Computed values

crystal	case	theory	remark	log10 of the uptake selectivity for Mo(110) over Si3N4 (ratio of rates) at 150 °C	log10 of the uptake selectivity for Mo(110) over Si3N4 (ratio of rates) at 250 °C	log10 of the uptake selectivity for Mo(110) over Si3N4 (ratio of rates) at 350 °C
bare Mo(110) versus amorphous Si3N4 with 4.3 NH2 and 4.3 NH per nm²	initial uptake of Mo(CO)6 after the inhibitor C6H6 (100 Pa; a layer with a one-molecule gap in each cell wherever it stays), precursor at 10 Pa	transition-state theory on optB88-vdW//r2SCAN+rVV10 (no better than guessing on published processes)	r2SCAN+rVV10 missed its lab check on sticking probabilities; first steps on ideal surfaces, not a film's selectivity; one patch of a glass that a learned potential made; the slab has a lower form; this approach missed its lab check on selectivity; uptake on Mo(110) may be too high	10.4	9.2	8.4